Task: estimate the r2SCAN+rVV10 result for NiHfTe (Cmcm).
Answer: energy per unit area required to peel a layer from the bulk 25.4 meV/Å^2, exfoliation energy 56 meV atom⁻¹, single-layer electronic density of states at the Fermi energy 0.48 per eV per atom, monolayer WF 4.34 eV and monolayer thickness t (top to bottom atomic plane) 6.33 Å

Q: What does r2SCAN+rVV10 give for ZrS<sub>2</sub> (P6<sub>3</sub>mc)?
A: The energy per unit area required to peel a layer from the bulk is 16.8 meV/Å^2, the exfoliation energy is 66 meV atom⁻¹, the ionization potential of the 2D sheet is 6.79 eV and the single-layer electron affinity is 5.27 eV.

Q: What does r2SCAN+rVV10 give for Sn<sub>2</sub>P<sub>2</sub>S<sub>6</sub> (R-3)?
A: The energy per unit area required to peel a layer from the bulk is 14.2 meV/Å^2, the exfoliation energy is 54 meV atom⁻¹ and the ionization potential of the 2D sheet is 5.97 eV.

Task: estimate the r2SCAN+rVV10 result for Mn<sub>3</sub>VTe<sub>8</sub> (R-3m).
Answer: energy per unit area required to peel a layer from the bulk 23.4 meV/Å^2, exfoliation energy 98 meV atom⁻¹, E<sub>exf</sub> (lower-energy stacking) 25.1 meV/Å^2, single-layer electronic density of states at the Fermi energy 0.41 per eV per atom and monolayer WF 5.01 eV

Task: estimate the r2SCAN+rVV10 result for GaSe (P6<sub>3</sub>mc).
Answer: energy per unit area required to peel a layer from the bulk 15.3 meV/Å^2, exfoliation energy 47 meV atom⁻¹, ionization potential of the 2D sheet 6.07 eV and single-layer electron affinity 3.52 eV

Q: What does r2SCAN+rVV10 give for UTeO5 (Pbcm)?
A: The energy per unit area required to peel a layer from the bulk is 44.7 meV/Å^2, the exfoliation energy is 126 meV atom⁻¹, the exfoliation energy of the unrelaxed monolayer is 56.9 meV/Å^2 and the ionization potential of the 2D sheet is 6.96 eV.

Task: estimate the r2SCAN+U+rVV10 result for YFeF<sub>6</sub> (C2/m).
Answer: energy per unit area required to peel a layer from the bulk 23.6 meV/Å^2, exfoliation energy 78 meV atom⁻¹, ionization potential of the 2D sheet 9.38 eV and single-layer electron affinity 5.40 eV

Task: estimate the r2SCAN+rVV10 result for NiBi<sub>3</sub>Te (P2<sub>1</sub>/m).
Answer: energy per unit area required to peel a layer from the bulk 32.6 meV/Å^2, exfoliation energy 112 meV atom⁻¹, single-layer electronic density of states at the Fermi energy 0.38 per eV per atom, monolayer WF 4.31 eV and monolayer thickness t (top to bottom atomic plane) 5.56 Å

Q: What does r2SCAN+rVV10 give for Ba<sub>4</sub>IrAu (C2/c)?
A: The energy per unit area required to peel a layer from the bulk is 33.5 meV/Å^2, the exfoliation energy is 165 meV atom⁻¹, the E<sub>exf</sub> (lower-energy stacking) is 33.8 meV/Å^2, the single-layer electronic density of states at the Fermi energy is 0.72 per eV per atom and the monolayer WF is 2.44 eV.

Task: estimate the r2SCAN+rVV10 result for CeSe2I2 (C2/m).
Answer: energy per unit area required to peel a layer from the bulk 12.1 meV/Å^2, exfoliation energy 62 meV atom⁻¹ and E<sub>exf</sub> (lower-energy stacking) 12.9 meV/Å^2

Q: What does r2SCAN+rVV10 give for Fe<sub>2</sub>VSe<sub>4</sub> (Cm)?
A: The energy per unit area required to peel a layer from the bulk is 18.7 meV/Å^2, the exfoliation energy is 61 meV atom⁻¹, the single-layer electronic density of states at the Fermi energy is 0.44 per eV per atom, the vacuum level shift ΔE<sub>vac</sub> across the layer is 0.10 eV and the monolayer thickness t (top to bottom atomic plane) is 3.74 Å.

Task: estimate the r2SCAN+rVV10 result for CaHgI4 (P2/m).
Answer: energy per unit area required to peel a layer from the bulk 11.9 meV/Å^2, exfoliation energy 65 meV atom⁻¹ and ionization potential of the 2D sheet 6.65 eV

Task: estimate the r2SCAN+rVV10 result for C<sub>3</sub>H<sub>5</sub>AgOS<sub>2</sub> (P2<sub>1</sub>/c).
Answer: energy per unit area required to peel a layer from the bulk 11.7 meV/Å^2, exfoliation energy 12 meV atom⁻¹, ionization potential of the 2D sheet 3.96 eV and single-layer electron affinity 1.99 eV

Task: estimate the r2SCAN+rVV10 result for TaSe2 (P63/mmc) (layer: kind 2 of 2).
Answer: energy per unit area required to peel a layer from the bulk 24.4 meV/Å^2, exfoliation energy 85 meV atom⁻¹ and ionization potential of the 2D sheet 5.69 eV

Q: What does r2SCAN+rVV10 give for Li<sub>2</sub>SeI<sub>6</sub> (R-3)?
A: The energy per unit area required to peel a layer from the bulk is 13.9 meV/Å^2, the exfoliation energy is 69 meV atom⁻¹, the ionization potential of the 2D sheet is 6.62 eV and the single-layer electron affinity is 4.66 eV.

Q: What does r2SCAN+rVV10 give for C5H5AgN2O2 (No. 14)?
A: The energy per unit area required to peel a layer from the bulk is 20.9 meV/Å^2, the exfoliation energy is 30 meV atom⁻¹, the ionization potential of the 2D sheet is 4.78 eV and the single-layer electron affinity is 1.04 eV.